Computed values

α-cristobalite SiO2(101) with a single-silanol density of 4.9 nm⁻², band of the O-H stretch of OH bonded to Si (one mode per cell) at the reacting site after the step O-Ru(C5H5)* + H2O → O-Ru(OH)* + CpH (earlier: RuCp2 binds at O-H and loses Cp as CpH), cell area 1.6 nm² / DFT-PBEsol (remark: not checked against measurements; the product may have lower forms) / surface-normal component of the infrared intensity per cell: 16 km/mol